With DFT-LDA, we obtain for an antiparallel bilayer of H-WTe2 on H-MoTe2 in AbA BaB stacking (stacking notation starts at the bottom, capitals mark anions, common in-plane lattice imposed on the layers) (remark: not checked against measurements) a vertical distance between the nearest atomic planes of adjacent layers of 3.283 angstrom, an electrostatic potential of the top vacuum region relative to the bottom one of 48.2 mV, a frequency of the shearing vibration between rigid layers of 19.8 cm-1 and an ω_LBM (rigid layers) of 26.9 cm-1.
With ωB97M-V//ωB97X-D3(BJ), we obtain for the gas-phase ion-pair formation e⁻ + Zr(vinyl)4 → Zr(vinyl)3⁺ (rearranged) + C2H3⁻ + e⁻ (remark: not checked against measurements) a thermodynamic threshold (T = 0 K) of 8.21 eV.
With r²SCAN ΔSCF on r²SCAN+rVV10 geometries, we obtain for a C atom (in CO; bonded to O, and to Al of the surface) of the adsorbed product of the step Mo(CO)6 → Mo(CO)5* + CO* on uncovered (111) face of aluminum (surface coverage 0.91 nm⁻²) (remark: its lab check passed, but had no case like this; the product may have lower forms) a C 1s binding energy (referenced to the Fermi level, calibrated to one measured line) of 285.85 eV.
Calculations on an O atom (bonded to 2 In, 1 Ga and 1 Zn; 2.53 Å from the defect) at an O vacancy (charge 0; the missing O was bonded to 1 In, 1 Ga and 2 Zn; nearest metals In at 1.5 Å, Ga at 1.8 Å, Zn at 2.2 Å, Zn at 2.7 Å and Ga at 3.5 Å) in InGaZnO4 (amorphous, quench rate = 3 K/ps) with LAK on r²SCAN geometries (remark: such values missed their lab check; a learned potential made the glass; includes a lasting rearrangement of the glass) yield a C_Q(¹⁷O) of -2.57 MHz.
With LC-ωPBE-D3(BJ)/SMD//B3LYP-D4 with no outer waters, we obtain for the formation of [AlF5(H2O)]²⁻ from [AlF4(H2O)2]⁻ and F⁻ with loss of H2O in aqueous solution (remark: the same calculation in ωB97M-V/SMD missed its lab check; the method's mean absolute error on like measurements is 8.8 log units) a log K for binding at 25 °C of 9.8.
Calculations on a near-interface Ga dangling bond with three As back-bonds at HfO2/GaAs(110) (1.0 Å into the GaAs from interface 1, the upper (110) face of GaAs against HfO2, total charge 0, reaction: Ga• + H2 → Ga-H + H) with HSE (remark: one path at one site in one model; the H2 is bound to the site; the released atom ends up bonded, not free; an end point may not be fully relaxed; the products have a lower arrangement; not checked against measurements) yield a backward barrier of 0.44 eV and a reaction energy of 0.30 eV.
With LAK on r²SCAN geometries, we obtain for an In atom (bonded to 6 O at 2.08 to 2.64 Å) in amorphous 2:1:1 indium-gallium-zinc oxide (pristine structure from quench run 4) (remark: such values missed their lab check, which had only other elements; a learned potential made the glass) a ¹¹⁵In NQCC (C_Q) of -241 MHz.
With r²SCAN+rVV10, we obtain for Y on the Al site at the 180° domain boundary on the (21-30) plane in wurtzite AlN (an IDB* broken by a kink at every 2.5 cells, which steps forward by shifting these kinks along, carrying one defect of charge 0 on every 82 Å² of wall) a minimum Y bond length at the lowest-energy domain-wall site of 2.15 angstrom, a QB(Y), lowest-energy site at the wall of 1.98 e, a minimum Y bond length in the lower-energy domain of 2.16 angstrom and a q_Bader(Y) in the preferred domain of 1.97 e.
Calculations on a Ga atom (bonded to 4 O; 3.59 Å from the defect) at an O vacancy (charge 0; the missing O was bonded to 3 In; nearest metals In at 1.7 Å, In at 1.8 Å, In at 2.2 Å, In at 3.2 Å and Ga at 3.6 Å) in amorphous In-Ga-Zn oxide (In:Ga:Zn = 3:1:1) with LAK on r²SCAN geometries (remark: such values missed their lab check; a learned potential made the glass) yield a NQCC C_Q for Ga-71 of -18.0 MHz.
Calculations on Mo_i in zircon-type hafnium(IV) silicate (dopant-favourable growth limit, μ_Mo − μ_Mo(elemental) = 0 eV) with r²SCAN with HSE06 band edges (remark: a lower state may be missing; not checked against measurements) yield a defect formation energy at the valence band maximum (q = +2) of -1.25 eV, a defect formation energy at the valence band maximum (q = +1) of 2.86 eV, a defect formation energy at the valence band maximum (q = 0) of 7.78 eV, a defect formation energy at the valence band maximum (q = -1) of 13.48 eV, a defect formation energy at the valence band maximum (q = -2) of 18.94 eV and a defect formation energy at the valence band maximum (q = -3) of 25.52 eV.
Calculations on anion fragmentation (ZrCl2(OH)2⁻ → ZrCl2(OH) + OH⁻, gas phase) with ωB97M-V//ωB97X-D3(BJ) (remark: not checked against measurements) yield a fragmentation energy at 0 K of 4.19 eV.
Calculations on a Si atom (bonded to 3 O at 1.60 to 1.66 Å and 1 N at 1.77 Å; 0.5 Å into the amorphous Si3N4 from the interface) in a stack of SiO2/Si3N4 with r²SCAN ΔSCF on HSE06 geometries (remark: atoms' shifts narrowly missed their lab check; one small model of the interface; the frozen core made Si's shifts 12% too large in test molecules) yield a Si 2p core-level shift with respect to the mean binding energy in the a-Si3N4 interior of 1.62 eV.
Calculations on Zn_Ru in ruthenium monoaluminide (space group Pm-3m, No. 221) with r²SCAN (remark: not checked against measurements) yield a Zn impurity formation energy, referenced to bulk Zn and bulk Ru of 0.32 eV.
With vdW-DF2, we obtain for HCOOH adsorbed on bare RuO2(110) (coverage 0.85 per nm², intact) (remark: at best metastable, as a reacted form is lower in r2SCAN+rVV10) a minimum O-Ru distance between adsorbate O and surface Ru of 2.20 angstrom.
With r²SCAN, we obtain for a Si vacancy with added H near the interface of SiO2 on Si(001) (model 3) (Si side of interface 1, d = 3.4 Å) (remark: one site in one model; shallow levels aren't counted; includes a wider rearrangement of the stack) a charge state of lowest formation energy with EF at the silicon valence band edge of 1 e and a most stable charge state for a Fermi level at the Si conduction-band edge of -1 e.
With r²SCAN+rVV10, we obtain for the reaction O-H* + Ru(tmm)(CO)3 → O-Ru(CO)3(tmm·H)* (Ru(tmm)(CO)3 = tricarbonyl(trimethylenemethane)ruthenium) on a-SiO2 with a surface OH coverage of 4.1 per nm² (1.45 nm² supercell) (remark: not checked against measurements; one patch of a glass that a learned potential made; the reference surface relaxed to a lower form; the slab has a lower form) a ΔE_rxn (separated reactants → adsorbed products) of -1.12 eV.
Calculations on a C atom (in C4H12HfN2; bonded to 3 H and N; one of 4 alike) of the adsorbed product of the step O-H* + O-Hf(NMe2)3* → (O)2Hf(NMe2)2* + HNMe2 (earlier: Hf(NMe2)4 binds at O-H and loses NMe2 as HNMe2) on surface-hydroxylated m-HfO2(-111) (2.3 OH_t and 2.3 OH_br per nm²) (surface coverage 0.76 nm⁻²) with HSE06 ΔSCF on r²SCAN+rVV10 geometries (remark: not checked against measurements; the product may have lower forms) yield a core-level shift (CLS) of C 1s referenced to the C atom with 3 H and one N as nearest neighbors in an isolated Hf(NMe2)4 molecule of -0.53 eV.
Calculations on the reaction Mo((CH3)3CN)2Cl2* → Mo(CH3C(CH2)(CH3)N)((CH3)3CN)Cl2* + H* on Mo(110) precovered with 6.8 N per nm² (surface cell area 1.75 nm²) with rev-vdW-DF2 (remark: the surface itself rearranges; the layer rearranges into a higher form than its reference, and a lower one may exist) yield a d(C–H) at the transition state for the bond being cleaved of 1.68 angstrom, an imaginary frequency of the transition state (magnitude, rigid slab) of 821 cm-1, a net adsorbate charge at the transition state from Bader analysis of -1.58 e and a zero-point energy correction to the forward activation energy of -0.17 eV.
With ωB97M-V//PBE0-D3(BJ), we obtain for the gas-phase reaction Pb(NEt2)4 → Pb(NHEt)(NEt2)3 + C2H4 (remark: not checked against measurements) a reaction enthalpy at 298 K of 78.3 kJ/mol, a ΔrG (298 K, 1 bar) of 25 kJ/mol, a ΔrG (500 K, 1 bar) of -11 kJ/mol and a ΔrG (700 K, 1 bar) of -46 kJ/mol.
With rev-vdW-DF2//r²SCAN+rVV10, we obtain for the reaction CH3* + H* → CH4(g) (recombinative desorption) at two neighbouring top atoms (Ga-CH3 and Ga-H) on otherwise H-covered GaN(0001), with one Sc atom in the nearest like top site that isn't bonded to the site (H on three top atoms in four, 1.05 nm² cell) (remark: not checked against measurements; the surface rearranged as it relaxed) a reaction energy to the separated products of 2.94 eV, an energy change of reaction up to the adsorbed products of 2.72 eV and an energy needed to release the adsorbed product into the gas phase of 0.22 eV.
Calculations on Fe_Mo in 2H-molybdenum(IV) sulfide with r²SCAN+rVV10 yield a number of unpaired spins in charge state +1 of 1, a number of unpaired spins in charge state -1 of 3, a number of unpaired spins in charge state -2 of 4, an on-site magnetic moment of Fe in the +1 charge state, integrated over the PAW sphere of 0.95 Bohr magnetons, an on-site magnetic moment of Fe in the -1 charge state, integrated over the PAW sphere of 2.38 Bohr magnetons and an on-site magnetic moment of Fe in the -2 charge state, integrated over the PAW sphere of 2.76 Bohr magnetons.
Calculations on Mg-Ta co-doped h-BN-like AlN (4.17% Mg, 2.08% Ta of cation sites), constrained to be planar (0 GPa, Al45Mg2TaN48 quasirandom supercell, single configuration) with DFT-LDA (remark: not checked against measurements) yield a unit-cell parameter a of 3.293 angstrom and a c of 4.122 angstrom.
With PBEsol ΔSCF on r²SCAN+rVV10 geometries, we obtain for a C atom (bonded to 3 H and Si; one of 3 alike) of intact adsorbed SiMe3Cl on β-Si3N4 (0001) surface without adsorbates (surface coverage 0.67 nm⁻²) (remark: its lab check passed, but had no case like this; the surface is metastable, as it has a lower form; at best metastable, as a reacted form is lower) a C 1s core-level binding energy (CLBE, from the surface's pre-adsorption vacuum level, aligned to one measured peak) of 290.63 eV.
With transition-state theory on optB88-vdW//r²SCAN+rVV10, we obtain for the reaction MoOCl4* + H2 → MoHCl4(OH)* on amorphous Al2O3 with 7.2 OH per nm², carrying the product of MoCl5 → MoCl4* + Cl* (with one of the surface's O pulled off it and onto the Mo in the product's settled form, so that the unit has no bond to the surface) (supercell area 1.11 nm², p_gas = 10 Pa) (remark: not checked against measurements; one patch of a glass that a learned potential made; the precursor's own reaction is doubtful; the slab has a lower form; with estimated vibrations) a base-10 logarithm of the unimolecular rate constant from the adsorbed state in s⁻¹ at 250 °C of -8.8.
With CCSD(T)//PBE0-D3(BJ), we obtain for the gas-phase reaction Ir(acac)(CO)2 → Ir(acac)(CO) + CO (acac: acetylacetonato) (remark: not checked against measurements) an enthalpy of bond dissociation at 298 K of 284.5 kJ/mol.
Calculations on the Ti–Cd pair (neutral atoms, isolated) (lowest-lying state found, unrestricted orbitals) with scalar-relativistic LDA (remark: unlike r2SCAN's) yield a net number of unpaired electrons at 0.6 Å of 2.
Calculations on the gas-phase dissociative ionization e⁻ + CoCp(OH2) → CoCp + H2O⁺ + 2 e⁻ with PBE0-D3(BJ)//ωB97X-D3(BJ) (remark: not checked against measurements) yield a thermodynamic threshold (T = 0 K) of 13.21 eV.
Calculations on the gas-phase ion-pair formation e⁻ + ZrCl3(OtBu) → ZrCl2(OtBu)⁺ + Cl⁻ + e⁻ with r²SCAN-D4//ωB97X-D3(BJ) (remark: not checked against measurements) yield a thermodynamic threshold (T = 0 K) of 8.33 eV.
With transition-state theory on r²SCAN+rVV10, we obtain for the reaction HfCp(NMe2)3 → C11H22HfN3* + H* (by C-H scission; HfCp(NMe2)3 = (cyclopentadienyl)tris(dimethylamido)hafnium) at a full inhibitor layer of benzotriazole (bound by benzotriazole → C6H4N3* + ½ H2; 4.7 per nm²), less one molecule per cell, on bare Cu(111) (1.48 nm² cell, gas at 10 Pa) (remark: not checked against measurements; the inhibitors move aside, over an unknown barrier; with estimated vibrations) an activation energy for reaction out of the adsorbed state from the Arrhenius equation at 250 °C of 2.13 eV, a log₁₀ of the Arrhenius prefactor for the surface reaction starting from the adsorbed state, in s⁻¹, at 250 °C of 12.7, a base-10 logarithm of the unimolecular rate constant from the adsorbed state in s⁻¹ at 250 °C of -7.8 and a decadic logarithm of the reaction probability per incident molecule at 250 °C of -19.9.
Calculations on t-Hf0.5Zr0.5O2:Sc (P42/nmc) with 6.25% Sc on the cation sublattice and 1.56% charge-compensating V_O on the O sublattice (+3% biaxial strain relative to the polar phase's (111) plane, lowest-energy orientation for this phase, one Hf15Zr15Sc2O63 SQS cell) with GGA-PBEsol (remark: the same calculation in r2SCAN+rVV10 missed its lab check; the tetragonal cell is distorted, and is tetragonal only on average) yield an energy above the polar Pca2_1 film of -2.6 meV per formula unit.
With RPBE on rescaled rev-vdW-DF2 geometries, we obtain for a single S-for-Ta substitution 3.3 Å under the terminating Si plane of TaSi2(10-12) (sulfur relaxes away from the ideal site) (remark: the same calculation in rev-vdW-DF2 missed its lab check on pure metals; a host atom moved far off its site; metastable, as a structure with a displaced host atom lies lower) an E_sub (S from H2S(g) − H2(g), Ta to Ta(s)) of 3.96 eV and a segregation energy relative to the equivalent site 4.2 Å below the surface (negative if this site is favored) of -0.49 eV.
Calculations on SiH2Cl2 adsorbed on bare AlN(10-10) (coverage 1.08 per nm², intact) with RPBE-D3//r²SCAN+rVV10 (remark: not checked against measurements; at best metastable, as a reacted form is lower in r2SCAN+rVV10) yield an energy of adsorption, negative when adsorption is favorable of -0.77 eV.